DFT results

r2SCAN ΔSCF run on α-Al2O3, Al self-interstitial, charge +3, atom: Al with 6 O at 1.85 Å and 2 Al at 2.31 Å, part of the defect (remark: such values missed their lab check, which had only other elements) finished: Al 2p binding energy shift with respect to the pristine bulk = 1.43 eV, initial-state Al 2p binding-energy shift with respect to the pristine crystal = 1.59 eV, core-hole screening component of the aluminum 2p XPS chemical shift vs. the defect-free crystal = -0.16 eV
r2SCAN ΔSCF run on wurtzite AlN [No. 186], Ge on the Al site, charge -1, atom: Al with 5 N at 1.95 to 2.05 Å, 4.7 Å from the defect (remark: such values missed their lab check, which had only other elements) finished: Al 2p binding energy shift with respect to the pristine bulk = -0.75 eV, initial-state Al 2p binding-energy shift with respect to the pristine crystal = -0.63 eV, core-hole screening component of the aluminum 2p XPS chemical shift vs. the defect-free crystal = -0.12 eV
HSE06 ΔSCF on r2SCAN geometries run on rutile O2Sn, complex of Al on the Sn site and Nb on the Sn site, charge 0, atom: Al with 6 O at 1.91 to 2.09 Å, part of the defect (remark: such values missed their lab check, which had only other elements) finished: Al 2p core-level binding energy shift relative to substitutional Al on the Sn site in charge state -1 = 0.76 eV
HSE06 ΔSCF run on Al2O3 layer on the (0001) surface of GaN, Al atom (bonded to 1 H at 1.80 Å and 5 O at 1.87 to 2.03 Å; bonded to the added H; 4.2 Å into the amorphous Al2O3 from the interface at the N face (000-1) of GaN) at interstitial H (charge -1; 5.0 Å into the amorphous Al2O3 from the interface at the N face (000-1) of GaN) in a stack (remark: atoms' shifts narrowly missed their lab check; one small model of the interface; the glass has partly ordered; the frozen core made Al's shifts 12% off in test molecules) finished: ΔBE(Al 2p) vs. the interior mean of defect-free amorphous Al2O3 = -0.25 eV